DFT results

r²SCAN gives YbNi$_4$Tl (space group F$\bar{4}$3m, #216) a formation energy from the elements of -0.2 eV per atom. r²SCAN+U predicts that MnTeO$_3$ (manganese tellurite) (space group Pnma, #62) has a main component V$_{zz}$ of the EFG tensor at Mn of 4.24 ×10²¹ V/m², an EFG asymmetry parameter η at the Mn site of 0.32, a modulus of the manganese nuclear quadrupole coupling e²Qq/h of 33.8 MHz, a Mn NQR frequency ν$_{NQR}$ (highest line) of 9.95 MHz, a main component V$_{zz}$ of the EFG tensor at Te of -43.7 ×10²¹ V/m² and an EFG asymmetry parameter η at the Te site of 0.19. r²SCAN predicts that Co3Sn2Se2 (space group R-3m) has an average Co Bader charge of 0.02 e, an average Sn Bader charge of 0.58 e and an average Se Bader charge of -0.62 e. r²SCAN+U predicts that Fr2NiF5 (space group P4/mmm) has a magnitude of the Ni spin magnetic moment with spin-orbit coupling of 0.91 μB. r²SCAN predicts that the Mössbauer hyperfine parameters of 121Sb in NiSbAsO$_6$ (space group P$\bar{3}$1c, #163) has an isomeric shift of Sb referred to InSb of 7.91 mm/s, an electric quadrupole interaction parameter eQV_zz for antimony of -3.21 mm/s, a main component V$_{zz}$ of the EFG tensor at Sb of 7.32 ×10²¹ V/m² and an EFG asymmetry parameter η at the Sb site of 0.00. r²SCAN gives LaFeGe3 (space group Cmmm) a La 5d PDOS per atom integrated over occupied states of 2.2, an occupied La 5d band center relative to the Fermi level of -2.61 eV, a La 4f PDOS per atom integrated over occupied states of 0.2, an occupied La 4f band center relative to the Fermi level of -1.73 eV, a Fe 3d PDOS per atom integrated over occupied states of 6.8 and an occupied Fe 3d band center relative to the Fermi level of -2.28 eV. r²SCAN gives Sc$_2$Mg$_2$Ru (space group I4/mmm, #139) an interband imaginary permittivity ε″ at 3 eV of 13 and an interband imaginary permittivity ε″ at 5 eV of 5.5. r²SCAN gives Ag2CuZnCl6 (space group P1) an effective mass of conduction electrons along a direction inclined 3° to the reciprocal lattice vector a* of 3.6 m_e, a m$_e$* at 6° from b of 4.9 m_e and a m$_e$* (16° from c*) of 22 m_e. r²SCAN gives Y$_3$Pd$_4$Zn$_4$ (space group Immm, #71) a real dielectric function ε$_1$(633 nm) of -11 and an Im(ε) at 633 nm of 15. r²SCAN predicts that LaAu2Ga2 (space group I4/mmm) has an average La Bader charge of 1.68 e, an average Au Bader charge of -1.20 e and an average Ga Bader charge of 0.36 e. r²SCAN gives ScMg$_2$ (space group P6/mmm, #191) a 3d-projected local density of states at the Fermi level per eV per scandium atom of 1.54. r²SCAN gives K$_2$WO$_2$F$_4$ (space group C2/m, #12) a main component V$_{zz}$ of the EFG tensor at O of -5.78 ×10²¹ V/m², an EFG asymmetry parameter η at the O site of 0.01, a modulus of the oxygen nuclear quadrupole coupling e²Qq/h of 3.58 MHz, an O NQR frequency ν$_{NQR}$ (highest line) of 1.07 MHz, a main component V$_{zz}$ of the EFG tensor at F of -7.89 ×10²¹ V/m² and an EFG asymmetry parameter η at the F site of 0.93. r²SCAN+rVV10 predicts that BaGeP$_2$ (space group C2/c, #15) has a Ba 5p PDOS per atom integrated over occupied states of 6.0, a Ba 5p-band center vs. VBM (occupied states) of -13.20 eV, a Ge 4s PDOS per atom integrated over occupied states of 1.2, a Ge 4s-band center vs. VBM (occupied states) of -9.62 eV, a Ge 4p PDOS per atom integrated over occupied states of 2.5 and a P 3p PDOS per atom integrated over occupied states of 4.1. r²SCAN predicts that KSeF6 (space group R-3m) has an effective mass of electrons of 7.20 m_e. r²SCAN+rVV10 predicts that K$_2$SrCdI$_6$ (space group R3, #146) has a calculated VBM–CBM gap of 3.1 eV. r²SCAN gives CaAg3Au (space group I4mm) a ρ × λ (worst axis) of 20.6 ×10⁻¹⁶ Ω m².